Computed values

[r2SCAN meta-GGA] benitoite (BaTiSi₃O₉), (0001) surface plane, terminated by a half layer of BaTi over 3 O: surface energy σ = 1.72 J/m²
[r2SCAN meta-GGA] Ca₁.₂₅Sr₃.₇₅Si₃ in I4/mcm, tetragonal, random solid solution: atomic volume = 31.0 Å3/atom
[r²SCAN+U] Y₀.₁₂₅Ca₀.₈₇₅TiO₃ in Pnma, orthorhombic, random solid solution: atomic volume = 11.2 Å3/atom
[r²SCAN with HSE06 band edges] AgCuGa₂O₄ in P6̄m2, hexagonal, point defect Si_Ga: charge-state transition level (+/0) referenced to the VBM = 1.58 eV, charge-state transition level (+/0) under the CBM = 0.06 eV
[r2SCAN meta-GGA] Nd3Si2S8Br in C2/c, (001) surface, ending in Si over S: surface energy σ = 0.58 J/m²
[r²SCAN with HSE06 band edges] Sr₃GeO₅ in P4/ncc, tetragonal, point defect C_O, on the 16g position, fractional coordinates 0.08, 0.66, 0.4: unpaired electron count at charge +4 = 0.00, unpaired electron count at charge +2 = 0.00, unpaired electron count at charge +1 = 1, unpaired electron count at charge 0 = 0.00, unpaired electron count at charge -1 = 1, unpaired electron count at charge -2 = 0.00
[r²SCAN with HSE06 band edges] 8H-zinc(II) sulfide, point defect In_Zn, 2b site at fractional coordinates 1/3, 2/3, 0.75, optimal growth conditions for forming this defect (remark: further charges may be stable): formation energy in the +1 charge state with the Fermi level at the valence band maximum = -1.52 eV, formation energy in the -1 charge state with the Fermi level at the valence band maximum = 4.64 eV
[r²SCAN+rVV10 with HSE06 band edges] ordered Mg₀.₂₅Hg₀.₇₅S in P4̄3m, cubic, point defect Hg_Mg, at the chemical potential limit most favorable to the defect (remark: further charges may be stable): defect formation energy at mid-gap = -0.05 eV
[HSE06 hybrid DFT] lithium aluminum chloride in P2₁/c, monoclinic, (010) surface plane, terminated by 2 Cl (out of AlCl₃) over AlCl (out of AlCl₃) and Cl, from the bulk band edges: conduction band minimum below the vacuum level = 2.02 eV
[r²SCAN with HSE06 band edges] La₃ZnAlS₇ in P6₃, hexagonal, point defect Zr_La (remark: further charges may be stable): PL FWHM (300 K, hole capture, initial charge 0) = 0.36 eV
[r2SCAN meta-GGA] SrCaCuO3 in Immm, random alloy: average magnitude of the local Cu spin moment (atomic spheres) = 0.47 μB
[r²SCAN+rVV10 with HSE06 band edges] La₂MgZnTe₅ in Cmc2₁, orthorhombic, point defect Va_Te, 4a site, fractional coordinates 0, 0.29, 0.02, growth limit where the defect forms most readily (remark: further charges may be stable): defect formation energy at mid-gap = 1.51 eV
[r2SCAN meta-GGA] Sc₀.₅Mn₀.₅S in Fm3̄m, cubic, random solid solution: enthalpy of formation = -1.57 eV atom⁻¹
[r²SCAN+rVV10] PaSiBr in R3̄m, rhombohedral: magnetic moment on the protactinium atom = 0.82 μB
[r2SCAN meta-GGA] Ca₃Rh₈B₆ in Fmmm, orthorhombic, dilute Si impurity (remark: it replaces B; with a chemical potential of -1.11 eV for the replaced atom): solution enthalpy referenced to the pure solute element = -1.30 eV
[r²SCAN with HSE06 band edges] BaSr4Au2O8 in I4/mmm, interstitial H: unpaired electron count at charge +1 = 0.00, unpaired electron count at charge 0 = 1, unpaired electron count at charge -1 = 0.00
[r²SCAN with HSE06 band edges] CuBO₂ in I4̄2d, tetragonal, point defect Cl_O, at the chemical potential limit most favorable to the defect: formation energy in the +1 charge state with the Fermi level at the valence band maximum = 2.18 eV, formation energy in the 0 charge state with the Fermi level at the valence band maximum = 5.02 eV
[r²SCAN with HSE06 band edges] NaBa4Sb3O12 in Im-3m, Si on Sb's site (remark: further charges may be stable): charge-state transition level (0/−) referenced to the VBM = 1.38 eV, charge-state transition level (0/−) under the CBM = 2.20 eV
[r²SCAN+rVV10 with HSE06 band edges] Na₄HgP₂ in R3̄m, rhombohedral, point defect Va_P: charge-state transition level (+/0) referenced to the VBM = 1.25 eV, charge-state transition level (+/0) under the CBM = 0.33 eV
[r²SCAN with HSE06 band edges] Ba2YHO3 in P4/nmm, O vacancy, site 2c at 0.25 0.25 0.92, in the growth that favours it most: defect formation energy at mid-gap = -1.37 eV
[r2SCAN meta-GGA] NiAs-type NiBi in P63/mmc, (0001) surface, ending in half a plane of Ni over Bi: surface energy σ = 1.07 J/m²
[r²SCAN with HSE06 band edges] monoclinic Sr₂ScSbO₆, point defect Tm_Sr (remark: further charges may be stable; 4f levels left out): charge-state transition level (+/−) referenced to the VBM = 4.56 eV, charge-state transition level (+/−) under the CBM = 1.14 eV
[r2SCAN meta-GGA] TlMnAs₃S₆ in P31c, trigonal, (101̄0) surface plane, terminated by a half layer of S over S, As, Tl, As, S, 2 S, As, S, 2 Mn, S, As, 2 S, S, As, Tl, As, S, 2 S and S: isotropic surface stress f (tensile positive) = 0.1 N/m
[r²SCAN+rVV10] ordered Ca₃SbAs₀.₅P₀.₅ in P2₁/c, monoclinic, hole trapped by its own lattice distortion: self-trapping energy = 0.03 eV, trap level above the valence band edge = 0.36 eV, lattice deformation energy = 0.33 eV
[r²SCAN+rVV10] orpiment (As2S3) in P21/c, As and S on each other's sites, charge: 0: energy cost of swapping two nearby atoms = 1.61 eV
[r2SCAN meta-GGA] bixbyite lanthanum(III) oxide, (110) surface plane, terminated by LaO₂ over O and, on the other side, terminated by La₄O₆ over LaO₂: average surface energy of the two slab faces = 0.92 J/m², occupied surface-state energy referenced to the valence band top = 0.28 eV, lowest empty surface level below the bottom of the conduction band = 0.40 eV, azimuthally averaged mean surface stress (tensile > 0) = 0.2 N/m
[r²SCAN with HSE06 band edges] cubic yttrium(III) oxide, point defect Ptᵢ, at the chemical potential limit most favorable to the defect (remark: further charges may be stable): defect formation energy at mid-gap = 4.11 eV
[r2SCAN meta-GGA] Y₄PdAg₂Ga in R3̄m, rhombohedral, (112̄0) surface plane, terminated by Y₄PdAg₂Ga over Y₄PdAg₂Ga: outward displacement of the outermost Y atoms relative to the slab centre = 0.04 Å, outward displacement of the outermost Ag atoms relative to the slab centre = -0.13 Å, outward displacement of the outermost Ga atoms relative to the slab centre = 0.01 Å, outward displacement of the outermost Pd atoms relative to the slab centre = -0.40 Å
[r²SCAN+rVV10] lanthanum diarsenide in P2₁/c, monoclinic, (102̄) surface plane, terminated by As over LaAs, from the bulk band edges: E_vac − E_VBM = 4.46 eV
[r2SCAN meta-GGA] MnAl2Si in P63/mmc, (10-10) surface, ending in half a plane of Si over MnAl2: surface energy σ = 1.46 J/m²
[r²SCAN+U+rVV10] Mg₂MnBr₆ in P3̄1m, trigonal: atomic volume = 26.6 Å3/atom
[r²SCAN with HSE06 band edges] BaPbF6 in R-3, Pb on Ba's site (remark: further charges may be stable): ZPL energy for electron capture by the +2 charge state = 3.50 eV, relaxation energy for electron capture in charge state +2 = 1.72 eV, mean phonon energy ħω for electron capture at q = +2 = 37 meV, lower limit of the Huang-Rhys parameter for electron capture at q = +2 = 46.4, classical electron capture barrier for charge state +2 = 0.46 eV, vertical emission energy for radiative electron capture by the +2 state = 1.77 eV